[HSE06] Al2CaLa (Fm-3m): frequency of the lowest Γ-point optical mode (negative values denote imaginary frequencies) = 159.2 cm-1
[PET-OMAD-S (machine-learned potential)] Hg3ZnS3Te (R3m): E_f = -0.28 eV atom⁻¹
[PBEsol] Ga2Al2N3P (Pmm2): frequency of the lowest Γ-point optical mode (negative values denote imaginary frequencies) = 134.9 cm-1
[LDA] MoRu2Zr3 (P4/mmm): E_f = -0.41 eV atom⁻¹
[r²SCAN] AgZn3 (I4/mmm): density of states within about 0.2 eV of the Fermi energy = 0.249 states/eV per atom, free-carrier plasma energy averaged over all directions = 8.489 eV, ab-plane unscreened plasma frequency = 8.759 eV, unscreened plasma frequency along c = 7.921 eV, orientationally averaged ρλ figure of merit = 9.368 10⁻¹⁶ Ω m², in-plane ρλ product = 9.236 10⁻¹⁶ Ω m²
[r²SCAN+SOC] Cu3La (R-3m): E_f = -0.15 eV atom⁻¹
[PBEsol] orthorhombic AgCNS, -3% biaxial strain parallel to (001), zero out-of-plane strain: static dielectric constant = 7.2
[PBEsol] Al4GeAs2Se (I-42m): conduction-band effective mass = 0.32 m₀
[LDA] CaSSeY (R3m): E_f = -2.16 eV atom⁻¹
[PBEsol] H6IrMgNa (F-43m): frequency of the lowest Γ-point optical mode (negative values denote imaginary frequencies) = 144.2 cm-1, orientationally averaged electronic relative permittivity εr,∞ = 4.433, n_avg (long-wavelength limit, mean over directions) = 2.106, Δn (ne − no) = 0.000
[HSE06] Ge2La6SSe3 (C2): E_f = -1.90 eV atom⁻¹
[TM] B1 InN, uniaxial ε_[111] = +1%, ε⊥ = 0: density of states within about 0.2 eV of the Fermi energy = 0.026 states/eV per atom, strain energy = 1.238 meV/atom, uniaxial stress (tension positive) = 3.245 GPa
[HSEsol] NNb2Ru (P-6m2): frequency of the lowest Γ-point optical mode (negative values denote imaginary frequencies) = -159.5 cm-1
[HSE06] TlInS (Cmcm): density of states within about 0.2 eV of the Fermi energy = 0.104 states/eV per atom
[B3PW91] Al4ErNb (F-43m): average volume per atom = 17.6 Å^3/atom
[PBEsol] MgSe4TeZn4 (Imm2): conduction-band effective mass = 0.11 m₀